transition-state theory on HSE06-D3(BJ)//r2SCAN+rVV10 gives the reaction N-H* + Hf(MeCp)2Me(OMe) → N-Hf(MeCp)2Me* + MeOH (Hf(MeCp)2Me(OMe) = methoxo(methyl)bis(methylcyclopentadienyl)hafnium) on (2×1)-reconstructed Si(100) with each dimer capped by one NH2 and one H (NH2 groups all on the same side of the row) (at a gas pressure of 10 Pa, in a 1.18 nm² simulation cell) (remark: r2SCAN+rVV10 missed its lab check on sticking probabilities; a lower path may exist; crowded by its periodic images; with estimated vibrations) a log10 of the rate constant of the reaction from the adsorbed state in s⁻¹ (250 °C) of 1.5.
transition-state theory on optB88-vdW//r2SCAN+rVV10 predicts that the reaction Co(CO)3(NO) → Co(CO)2(NO)* + CO on a-SiO2 (4.1 OH/nm²) (at a gas pressure of 10 Pa, in a 1.45 nm² simulation cell) (remark: r2SCAN+rVV10 missed its lab check on sticking probabilities; one patch of a glass that a learned potential made; the slab has a lower form) has a Arrhenius activation energy of the reaction from the adsorbed state (250 °C) of 1.41 eV, a log10 of the rate constant of the reaction from the adsorbed state in s⁻¹ (250 °C) of 0.8, a log10 of the reverse rate constant in s⁻¹ (250 °C) of 11.1 and a log10 of the reaction probability per collision (250 °C) of -9.5.
r2SCAN+rVV10 predicts that the reaction [C12H28NSi]* + Ru(EtCp)2 → EtCp* + [C12H28NSi]Ru(EtCp)* (Ru(EtCp)2 = bis(ethylcyclopentadienyl)ruthenium) at a full inhibitor layer of (dimethylamino)dimethyl(octyl)silane (bound by SiMe2(nOct)(NMe2) → SiC12H28N* + ½ H2; 1.1 per nm²) on bare TiN(100) surface (slab cell with a surface area of 1.78 nm²) (remark: not checked against measurements; from a constrained structure, not a true saddle; its electronic state is in doubt) has an activation barrier (from the adsorbed state) of 5.50 eV.
transition-state theory on optB88-vdW//r2SCAN+rVV10 predicts that the reaction [C4H9S]* + MoO2Cl2 → Cl* + [C4H9S]MoO2Cl at a full inhibitor layer of butanethiol (bound by BuSH + F* → C4H9S* + HF; 4.2 per nm²), less one molecule per cell, on non-crystalline HfO2 with an areal fluorine density of 6.7 atoms nm⁻² (at a gas pressure of 10 Pa, in a 1.19 nm² simulation cell) (remark: not checked against measurements; one patch of a glass that a learned potential made; other bonds change too; the slab has a lower form; with estimated vibrations) has a Arrhenius activation energy of desorption of the gaseous product (400 °C) of 1.23 eV and a log10 of the rate constant of desorption of the gaseous product in s⁻¹ (400 °C) of 10.4.
transition-state theory on r2SCAN+rVV10 gives the reaction MoO2Cl2 → MoOCl2(H)* + O* (in which the surface's Si-Ge bond parts, with what it took from the surface in brackets, with further changes of bonds) on Si0.5Ge0.5(100) with OH on each dimer's Si and H on its Ge, on alternate sides of the row (at a gas pressure of 10 Pa, in a 1.22 nm² simulation cell) (remark: this method missed its lab check on sticking probabilities; a lower, reacted state exists; one random arrangement of the alloy; with estimated vibrations) a log10 of the prefactor of the reaction from the adsorbed state in s⁻¹ (250 °C) of 12.2 and a log10 of the rate constant of the reaction from the adsorbed state in s⁻¹ (250 °C) of 3.2.
rev-vdW-DF2//r2SCAN+rVV10 predicts that the reaction Hf(NMe2)4 → Hf(NMe2)3* + NMe2* (Hf(NMe2)4 = tetrakis(dimethylamido)hafnium) at a full inhibitor layer of isopropanol (bound by iPrOH → C3H7O* + ½ H2; 3.4 per nm²) on clean Cu(111) (slab cell with a surface area of 1.48 nm²) (remark: not checked against measurements; the inhibitors move aside, over an unknown barrier) has a reaction energy (from the separated reactants to the adsorbed products) of 1.55 eV.
transition-state theory on optB88-vdW//r2SCAN+rVV10 gives the reaction MoO2Cl2 → MoOCl2* + O* at a full inhibitor layer of CF3C2H4SH (bound by CF3C2H4SH → C3H4SF3* + ½ H2; 5.9 per nm²) on bare Mo(110) (1.54 nm² cell, gas at 10 Pa) (remark: not checked against measurements; from a constrained structure, not a true saddle; its electronic state is in doubt; the top may be a constrained point on the way into the layer; with estimated vibrations) a log10 of the rate constant of the reaction from the adsorbed state in s⁻¹ (400 °C) of -19.1.
r2SCAN+rVV10 predicts that the reaction Ge-H* + AsH3 → Ge-AsH2* + H2 on Ge(100)-(2×1), with one H on each dimer atom (1.28 nm² cell) (remark: this method missed its lab check on barriers; a lower path may exist) has an activation barrier (from the adsorbed state) of 1.86 eV and a transition-state energy (relative to the separated reactants) of 1.63 eV.
transition-state theory on optB88-vdW//r2SCAN+rVV10 gives H2 adsorbed on a full inhibitor layer of (diethylamino)trimethylsilane (bound by SiMe3(NEt2) → SiC7H18N* + ½ H2; 1.9 per nm²) on clean Ru(0001) (at a gas pressure of 10 Pa, in a 1.57 nm² simulation cell) (remark: r2SCAN+rVV10 missed its lab check on layers' densities and losses; includes a rearrangement of the surface; the adsorbed molecule has a nearly broken bond) a log10 of the equilibrium fractional coverage by the intact molecule, ignoring reactions (250 °C) of -10.1.
rev-vdW-DF2//r2SCAN+rVV10 gives the reaction O-[C3H9Si]* + HfCl4 → O-HfCl3* + [C3H9Si]Cl at a full inhibitor layer of (dimethylamino)trimethylsilane (bound by SiMe3(NMe2) + H* → SiC3H9* + C2H7N; 2.8 per nm²) on hydroxylated w-ZnO(0001) with 5.6 bridging OH nm⁻² (slab cell with a surface area of 1.44 nm²) (remark: not checked against measurements; the polar slab has an unscreened field; the top may be a constrained point on the way into the layer) a transition-state energy (relative to the separated reactants) of 0.39 eV.
transition-state theory on rev-vdW-DF2//r2SCAN+rVV10 predicts that the reaction O-H* + HfCp2Cl2 → O-Hf(C5H5)Cl2* + CpH (HfCp2Cl2 = dichlorobis(cyclopentadienyl)hafnium) on hydroxylated m-ZrO2(-111) with 4.5 × 10¹⁴ bridging OH/cm² (at a gas pressure of 10 Pa, in a 1.33 nm² simulation cell) (remark: this method missed its lab check on sticking probabilities; a higher saddle may lie on the way; a lower path may exist; includes a rearrangement of the surface; other bonds change too) has a log10 of the net rate per site in s⁻¹, ignoring competing reactions (150 °C) of 1.8, a log10 of the net rate per site in s⁻¹, ignoring competing reactions (250 °C) of 1.9, a log10 of the net rate per site in s⁻¹, ignoring competing reactions (350 °C) of 1.5 and a log10 of the net rate per site in s⁻¹, ignoring competing reactions (450 °C) of 1.2.
r2SCAN+rVV10 gives bis(1-dimethylamino-2-propoxo)nickel adsorbed on amorphous Si3N4 with surface densities of 4.3 NH2 and 4.3 NH per nm² (slab cell with a surface area of 2.33 nm²) (remark: not checked against measurements; a lower, reacted state exists; one patch of a glass that a learned potential made; the slab has a lower form) a molecular adsorption energy (negative if bound) of -1.20 eV.
RPBE//r2SCAN+rVV10 gives the reaction HfCpCl3 → C5H4Cl3Hf* + H* (by C-H scission, on the surface's metal atoms; HfCpCl3 = trichloro(cyclopentadienyl)hafnium) on clean distorted cubic-phase TaN(100) (slab cell with a surface area of 1.54 nm²) (remark: r2SCAN+rVV10 missed its lab check on barriers; its electronic state is in doubt; the ideal slab's distortion is peculiar to this cell) an activation barrier (from the adsorbed state) of 1.56 eV.
transition-state theory on optB88-vdW//r2SCAN+rVV10 gives the reaction Si-H* + Hf(MeCp)2Me(OMe) → Si-Hf(MeCp)2(OMe)* + CH4 (Hf(MeCp)2Me(OMe) = methoxo(methyl)bis(methylcyclopentadienyl)hafnium) on hydrogen-terminated 4H-SiC(0001) surface with one H bonded to each topmost Si (at a gas pressure of 10 Pa, in a 0.98 nm² simulation cell) (remark: r2SCAN+rVV10 missed its lab check on sticking probabilities; a lower path may exist; on the hexagonally stacked one of this polytype's two terraces) a Arrhenius activation energy of the reaction from the adsorbed state (250 °C) of 2.32 eV, a log10 of the rate constant of the reaction from the adsorbed state in s⁻¹ (250 °C) of -10.7, a log10 of the reverse rate constant in s⁻¹ (250 °C) of -3.3 and a log10 of the reaction probability per collision (250 °C) of -21.5.
transition-state theory on rev-vdW-DF2//r2SCAN+rVV10 gives the reaction Ru(acac)2(CO)2 → Ru(acac)(CO)2* + acac* (Ru(acac)2(CO)2 = bis(acetylacetonato)dicarbonylruthenium) on a-TiO2 (4.1 OH/nm²) (at a gas pressure of 10 Pa, in a 1.46 nm² simulation cell) (remark: this method missed its lab check on sticking probabilities; a lower, reacted state exists; one patch of a glass that a learned potential made; the saddle may be that of another motion) a Arrhenius activation energy of the reaction from the adsorbed state (250 °C) of 0.74 eV, a log10 of the rate constant of the reaction from the adsorbed state in s⁻¹ (250 °C) of 6.1, a log10 of the reverse rate constant in s⁻¹ (250 °C) of 10.7 and a log10 of the forward rate per site in s⁻¹, ignoring the reverse reaction (250 °C) of -1.1.
r2SCAN+rVV10 predicts that MoCl5 adsorbed on a full inhibitor layer of butylphosphonic acid (bound by BuPO3H2 → PC4H10O3* + H*; 2.8 per nm²), less one molecule per cell, on Co native oxide surface model: wurtzite CoO(0001), 5.7 OH/nm², all bridging (slab cell with a surface area of 1.40 nm²) (remark: its electronic state is in doubt) has a shortest distance from the molecule's Cl to an inhibitor's H of 1.89 Å, a shortest distance from the molecule's Cl to the surface's Co of 2.32 Å, a shortest distance from the molecule's Mo to the surface's O of 2.04 Å, a height of the precursor's Mo above the undisturbed layer's top heavy atom of -3.0 Å and a net Bader charge of the adsorbed molecule of -0.94 e.
transition-state theory on HSE06-D3(BJ)//r2SCAN+rVV10 predicts that the reaction MoOF3* + H2 → MoHF3(OH)* on amorphous Al2O3 with 7.2 OH per nm², carrying the product of O-H* + MoOF4 → O-MoOF3* + HF (1.11 nm² cell, gas at 10 Pa) (remark: not checked against measurements; a lower path may exist; one patch of a glass that a learned potential made; the slab has a lower form; with estimated vibrations) has a log10 of the rate constant of the reaction from the adsorbed state in s⁻¹ (250 °C) of -10.6.
rev-vdW-DF2//r2SCAN+rVV10 predicts that dichlorobis(cyclopentadienyl)hafnium adsorbed on a full inhibitor layer of butanethiol (bound by BuSH → C4H9S* + ½ H2; 6.1 per nm²) on clean W(110) (slab cell with a surface area of 1.48 nm²) (remark: not checked against measurements) has a molecular adsorption energy (negative if bound) of -0.34 eV.
RPBE//r2SCAN+rVV10 gives the reaction C4H9S* + H2O → BuSH + OH* at a full inhibitor layer of butanethiol (bound by BuSH + OH* → C4H9S* + H2O; 3.8 per nm²) on native-oxide model for ruthenium consisting of a disordered RuO2 layer on Ru(0001) with 3.8 OH per square nanometre (slab cell with a surface area of 1.57 nm²) (remark: r2SCAN+rVV10 missed its lab check on layers' densities and losses; a higher saddle may lie on the way; a structure isn't fully relaxed; its electronic state is in doubt; one patch of a glass that a learned potential made) an activation barrier (from the adsorbed state) of 1.88 eV and a transition-state energy (relative to the separated reactants) of 1.98 eV.